Computed values

At the r²SCAN level, the (010) surface of Co4Pd3 [Immm] (8.8 Å film) shows a total magnetic moment per atom of 1.3 μB per atom.
According to DSH, Si substituting for Nb in Ca2Nb2O7 [Fd-3m] (1 in 8) has a calculated largest spacing between adjacent energy levels near the Fermi level of 2.983 eV, a calculated energy gap between occupied and unoccupied states of 0.000 eV, a total spin moment per cell of 1 μ_B and a largest atomic spin magnetic moment of 0.266 μ_B. In the lab, undoped Ca2Nb2O7 (phase not stated) shows a band gap of 4.3 eV (powder).
According to GGA-PBEsol, NaCl-type gadolinium monobismuthide has a largest atomic spin magnetic moment of 6.777 μ_B.
According to r2SCAN+D3(BJ), a freestanding sheet of TiPtSe4 [C2/m] (1 monolayer) has a calculated energy band gap of 0.8 eV.